Computed values

gaseous Zr(O)H, name: hydridooxozirconium
functional: r2SCAN-D4//ωB97X-D3(BJ)
remark: not checked against measurements
ionisation energy (vertical): 7.13 eV
adiabatic ionization potential: 7.08 eV
vertical first electron affinity: 0.91 eV
adiabatic electron affinity (EA_a): 1.14 eV
vertical detachment energy of the anion: 1.16 eV

gaseous Fe(O2CH), name: (formato)iron
functional: CCSD(T)//ωB97X-D3(BJ)
remark: not checked against measurements; a ground state's spin is unsure
ionisation energy (vertical): 7.72 eV
adiabatic ionization potential: 7.42 eV
vertical first electron affinity: 0.92 eV
adiabatic electron affinity (EA_a): 1.00 eV

gaseous LaHEt2, name: diethylhydridolanthanum
functional: r2SCAN-D4//ωB97X-D3(BJ)
remark: not checked against measurements
ionisation energy (vertical): 7.36 eV
AIE (cation rearranges): 6.73 eV
vertical first electron affinity: 0.25 eV
adiabatic electron affinity (EA_a): 0.46 eV
vertical detachment energy of the anion: 0.65 eV

gaseous SeH(NHMe), name: hydrido(methylamido)selenium
functional: PBE0-D3(BJ)//ωB97X-D3(BJ)
remark: not checked against measurements
ionisation energy (vertical): 8.99 eV
adiabatic ionization potential: 7.89 eV
adiabatic electron affinity (anion is a weakly bound complex of fragments): 0.40 eV
VDE of the anion (dissociated into weakly bound fragments): 2.53 eV

gaseous NiMe, name: methylnickel
functional: B2GP-PLYP-D3(BJ)//ωB97X-D3(BJ)
remark: not checked against measurements; spin-contaminated
ionisation energy (vertical): 7.66 eV
adiabatic ionization potential: 7.65 eV
vertical first electron affinity: 0.52 eV

gaseous GeHEt2, name: diethylhydridogermanium
functional: CCSD(T)//ωB97X-D3(BJ)
remark: not checked against measurements
ionisation energy (vertical): 7.47 eV
adiabatic ionization potential: 6.60 eV
vertical first electron affinity: 0.72 eV
adiabatic electron affinity (EA_a): 1.37 eV
vertical detachment energy of the anion: 1.87 eV

gaseous C6H5F, name: fluorobenzene
functional: CCSD(T)//ωB97X-D3(BJ)
ionisation energy (vertical): 9.43 eV
adiabatic ionization potential: 9.18 eV

gaseous InCl2(OH), name: dichloro(hydroxo)indium
functional: B2GP-PLYP-D3(BJ)//ωB97X-D3(BJ)
remark: not checked against measurements
ionisation energy (vertical): 11.82 eV
adiabatic ionization potential: 10.65 eV
vertical first electron affinity: 0.93 eV
adiabatic electron affinity (EA_a): 2.09 eV
vertical detachment energy of the anion: 3.19 eV

gaseous Ta(NtBu)(NMe2)3, name: (tert-butylimido)tris(dimethylamido)tantalum
functional: r2SCAN-D4//ωB97X-D3(BJ)
remark: not checked against measurements
ionisation energy (vertical): 6.69 eV
adiabatic ionization potential: 6.63 eV

gaseous SbO2Cl, name: chlorodioxoantimony
functional: CCSD(T)//ωB97X-D3(BJ)
remark: not checked against measurements
ionisation energy (vertical): 11.53 eV
adiabatic ionization potential: 11.01 eV
vertical first electron affinity: 1.86 eV
adiabatic electron affinity (EA_a): 3.29 eV
vertical detachment energy of the anion: 4.29 eV

gaseous phenol
functional: PBE0-D3(BJ)//ωB97X-D3(BJ)
ionisation energy (vertical): 8.49 eV
adiabatic ionization potential: 8.28 eV

gaseous SnF4(OMe2), name: (dimethyl ether)tetrafluorotin
functional: ωB97M-V//ωB97X-D3(BJ)
remark: not checked against measurements
ionisation energy (vertical): 12.01 eV
first adiabatic ionization energy (cation fragmented but still loosely held together): 10.39 eV
vertical first electron affinity: 0.35 eV
adiabatic electron affinity (anion is a weakly bound complex of fragments): 1.83 eV
VDE of the anion (dissociated into weakly bound fragments): 4.25 eV

gaseous AlCl2(NC4H8), name: dichloro(pyrrolidino)aluminium
functional: B2GP-PLYP-D3(BJ)//ωB97X-D3(BJ)
ionisation energy (vertical): 8.77 eV

gaseous MoCl5(OH), name: pentachloro(hydroxo)molybdenum
functional: PBE0-D3(BJ)//ωB97X-D3(BJ)
remark: not checked against measurements
ionisation energy (vertical): 10.57 eV
AIE (cation rearranges): 9.02 eV
vertical first electron affinity: 4.25 eV
adiabatic electron affinity (EA_a): 4.54 eV
vertical detachment energy of the anion: 4.66 eV

gaseous AsHMe2, name: dimethylarsine
functional: B2GP-PLYP-D3(BJ)//ωB97X-D3(BJ)
ionisation energy (vertical): 9.02 eV
adiabatic ionization potential: 8.35 eV

gaseous AlF3(NCMe), name: (acetonitrile)trifluoroaluminium
functional: CCSD(T)//ωB97X-D3(BJ)
remark: not checked against measurements
ionisation energy (vertical): 13.62 eV
adiabatic ionization potential: 12.46 eV
adiabatic electron affinity (EA_a): 0.90 eV
vertical detachment energy of the anion: 2.39 eV

gaseous HfBr(NMe2)3, name: bromotris(dimethylamido)hafnium
functional: B2GP-PLYP-D3(BJ)//ωB97X-D3(BJ)
remark: not checked against measurements
ionisation energy (vertical): 8.15 eV
adiabatic ionization potential: 7.45 eV

gaseous Rh(CO)(NH3), name: ammine(carbonyl)rhodium
functional: B2GP-PLYP-D3(BJ)//ωB97X-D3(BJ)
remark: not checked against measurements
ionisation energy (vertical): 7.19 eV
vertical first electron affinity: 0.97 eV
adiabatic electron affinity (EA_a): 1.17 eV
vertical detachment energy of the anion: 1.24 eV

gaseous Te(SiH3), name: (silyl)tellurium
functional: B2GP-PLYP-D3(BJ)//ωB97X-D3(BJ)
remark: not checked against measurements
ionisation energy (vertical): 8.65 eV
adiabatic ionization potential: 8.46 eV
vertical first electron affinity: 2.19 eV
adiabatic electron affinity (EA_a): 2.30 eV
vertical detachment energy of the anion: 2.45 eV

gaseous Mo(CF3)F5, name: pentafluoro(trifluoromethyl)molybdenum
functional: r2SCAN-D4//ωB97X-D3(BJ)
remark: not checked against measurements
ionisation energy (vertical): 11.56 eV
AIE (cation rearranges): 8.69 eV
vertical first electron affinity: 2.94 eV
adiabatic electron affinity (EA_a): 3.80 eV
vertical detachment energy of the anion: 4.44 eV

gaseous MnOF, name: fluorooxomanganese
functional: CCSD(T)//ωB97X-D3(BJ)
remark: not checked against measurements
ionisation energy (vertical): 10.73 eV
adiabatic ionization potential: 10.34 eV
vertical first electron affinity: 2.33 eV
adiabatic electron affinity (EA_a): 2.42 eV
vertical detachment energy of the anion: 2.58 eV

gaseous ZrH3Cl, name: chlorotrihydridozirconium
functional: ωB97M-V//ωB97X-D3(BJ)
remark: not checked against measurements
ionisation energy (vertical): 11.12 eV
AIE (cation rearranges): 8.29 eV
vertical first electron affinity: 0.86 eV
adiabatic electron affinity (EA_a): 1.20 eV
vertical detachment energy of the anion: 1.47 eV

gaseous VO(OMe), name: methoxooxovanadium
functional: CCSD(T)//ωB97X-D3(BJ)
remark: not checked against measurements
ionisation energy (vertical): 8.21 eV
adiabatic ionization potential: 7.46 eV
vertical first electron affinity: 1.13 eV
adiabatic electron affinity (EA_a): 1.33 eV
vertical detachment energy of the anion: 1.38 eV

gaseous nBuOH, name: 1-butanol
functional: PBE0-D3(BJ)//ωB97X-D3(BJ)
ionisation energy (vertical): 10.09 eV